Simulation summary

Within optB88-vdW//rev-vdW-DF2, the reaction cyclo[CCH2CH2CHCHCH2CH2CH]* → cyclo[CCH2CH2CHCHCHCH2CH]* + H* on Rh(211) (remark: the same calculation in rev-vdW-DF2 missed its lab check) is found to have an Ea from the adsorbed reactant of 0.49 eV.
transfer of CH3 from adsorbed Mo(CH3) to the Mo(110) surface, leaving a Mo adatom was studied in RPBE//rev-vdW-DF2, where its Ea from the adsorbed reactant equals 0.09 eV.
Within rev-vdW-DF2, the reaction Ru(chd)(CO)* → Ru(chd)* + CO* on Ru(0001) (chd: 1,3-cyclohexadiene) (remark: this method missed its lab check) is found to have an Ea from the adsorbed reactant of 0.49 eV.
the H-transfer step from adsorbed CHCCHC to the Ir(211) surface, CHCCHC* → CCHCC* + H* was studied in rev-vdW-DF2 (remark: this method missed its lab check), where its Ea from the adsorbed reactant equals 1.07 eV.